aqueous [Au(H2O)2]⁺, linear, singlet | B3LYP-D4/C-PCM with 12 explicit outer waters | ⟨r(Au–OH2)⟩ 2.048 Å | mean number of hydrogen bonds accepted from the solute by outer-shell water molecules 4 | mean number of H-bonds accepted by the solute from the outer waters 0.3